Calculated properties

## orthorhombic LuOPV [Pmma, No. 51], using the LuVAsO cell parameters
HSE06 results
maximum spin magnetic moment on a single atom: 2.193 Bohr magnetons